Calculated properties

GGA-PBEsol gives Mn3S2Se in P63mc a formation energy from the elements of -0.32 eV atom⁻¹.